Calculated properties

Within PBEsol on HSE06 geometries, the germanium–phosphorus complex (Ge$_\text{Si}$–P$_\text{Si}$) in alpha-quartz silicon(IV) oxide (P3$_{2}$21) (charge 0, spin 1/2, about C1 symmetry, nucleus: O with 1 Si at 1.61 Å and 1 Ge at 1.83 Å, 1.83 Å from the atom with the most spin) (remark: this charge is never the stable one; the sign means little, as η is near 1) is found to have a quadrupolar coupling constant χ of oxygen-17 of -4.18 MHz.
Within r²SCAN on HSE06 geometries, the hafnium–oxygen complex (Hf$_\text{In}$–O$_\text{i}$) in indium gallium zinc oxide (P2/m) (Ga and Zn ordered in rows, charge +2, spin 1/2, on the In site with 6 O at a mean 2.19 Å, about Cs symmetry, nucleus: O with 1 Zn at 2.03 Å, 1 Hf at 2.17 Å and 2 In at 2.17 to 2.19 Å, 2.67 Å from the atom with the most spin, mean of 2 alike) (remark: the sign means little, as η is near 1) is found to have a quadrupolar coupling constant χ of oxygen-17 of 0.51 MHz.
An iron-on-aluminum substitution in alpha-aluminum(III) oxide (charge +1, spin 1, about C1 symmetry, nucleus: O with 1 Fe at 1.87 Å and 3 Al at 1.88 to 2.03 Å, 1.87 Å from the atom with the most spin, the lower in isotropic coupling's size of 2 such) was studied in r²SCAN on HSE06 geometries, where its quadrupolar coupling constant χ of oxygen-17 equals -4.72 MHz and its spin-up minus spin-down electron count in the atom's Voronoi cell equals 0.032 electrons.
Within r²SCAN on HSE06 geometries, the fluorine–fluorine complex (F$_\text{O}$–F$_\text{i}$) in monoclinic hafnium(IV) oxide (charge -1, spin 1/2, on the O site with 3 Hf at a mean 2.08 Å, about C1 symmetry, nucleus: O with 4 Hf at 2.13 to 2.23 Å, 2.23 Å from the atom with the most spin) is found to have a quadrupolar coupling constant χ of oxygen-17 of -0.99 MHz and a spin-up minus spin-down electron count in the atom's Voronoi cell of 0.050 electrons.
Within r²SCAN on HSE06 geometries, Fe on Sn's site in rutile SnO2 (P42/mnm) (charge 0, spin 2, about D2h symmetry, nucleus: O with 3 Sn at 2.05 to 2.07 Å, 4.69 Å from the atom with the most spin, mean of 2 alike) is found to have a quadrupolar coupling constant χ of oxygen-17 of 6.27 MHz and a spin-up minus spin-down electron count in the atom's Voronoi cell of 0.009 electrons.
A nickel-on-gallium substitution in β-gallium sesquioxide (C2/m) (charge -1, spin 1, on the Ga site with 6 O at a mean 2.00 Å, about Cs symmetry, nucleus: O with 3 Ga at 1.84 to 2.03 Å and 1 Ni at 2.13 Å, 2.13 Å from the atom with the most spin, mean of 2 alike) was studied in r²SCAN on HSE06 geometries, where its quadrupolar coupling constant χ of oxygen-17 equals -2.92 MHz and its spin-up minus spin-down electron count in the atom's Voronoi cell equals 0.043 electrons.
An iron-on-zirconium substitution in monoclinic zirconium(IV) oxide (P2$_{1}$/c) (charge +1, spin 5/2, about C1 symmetry, nucleus: O with 1 Fe at 2.22 Å and 2 Zr at 2.25 to 2.28 Å, 2.22 Å from the atom with the most spin) was studied in r²SCAN on HSE06 geometries, where its quadrupolar coupling constant χ of oxygen-17 equals -13.4 MHz and its spin-up minus spin-down electron count in the atom's Voronoi cell equals 0.901 electrons.
Within HSE, a vacancy of Si in HfSiO4 (I41/amd) (charge +1, spin 3/2, about Cs symmetry, nucleus: O with 1 O at 1.31 Å and 2 Hf at 2.21 to 2.84 Å, 6.54 Å from the atom with the most spin) (remark: this charge is never the stable one; a lower, rearranged state exists; the state is in doubt; the ground state is unsure; the sign means little, as η is near 1) is found to have a quadrupolar coupling constant χ of oxygen-17 of -14.0 MHz and a nuclear quadrupole coupling asymmetry η of 0.98.
Within r²SCAN on HSE06 geometries, an oxygen vacancy defect in C-type yttrium sesquioxide (charge -1, spin 1/2, about C1 symmetry, nucleus: O with 4 Y at 2.24 to 2.30 Å, 4.32 Å from the atom with the most spin) is found to have a quadrupolar coupling constant χ of oxygen-17 of -0.91 MHz and a spin-up minus spin-down electron count in the atom's Voronoi cell of 0.038 electrons.
Within DD-PBE0 on HSE06 geometries, an oxygen vacancy defect in rutile titanium(IV) oxide (P4$_{2}$/mnm) (charge 0, spin 1, about C1 symmetry, nucleus: O with 3 Ti at 1.88 to 2.03 Å, 2.03 Å from the atom with the most spin) (remark: the sign means little, as η is near 1) is found to have a quadrupolar coupling constant χ of oxygen-17 of -1.20 MHz.
The aluminum–hydrogen complex (Al$_\text{Si}$–H$_\text{i}$) in sinoite (disilicon dinitride oxide) (charge +1, spin 1/2, about C1 symmetry, nucleus: O with 2 Si at 1.61 to 1.65 Å, 2.68 Å from the atom with the most spin) was studied in r²SCAN on HSE06 geometries, where its quadrupolar coupling constant χ of oxygen-17 equals -4.87 MHz and its spin-up minus spin-down electron count in the atom's Voronoi cell equals 0.027 electrons.
A carbon-on-oxygen substitution in magnesium monoxide (charge +1, spin 3/2, about Oh symmetry, nucleus: O with 6 Mg at 2.10 to 2.13 Å, 2.96 Å from the atom with the most spin, mean of 12 alike) was studied in r²SCAN on HSE06 geometries, where its quadrupolar coupling constant χ of oxygen-17 equals 0.52 MHz and its spin-up minus spin-down electron count in the atom's Voronoi cell equals 0.043 electrons.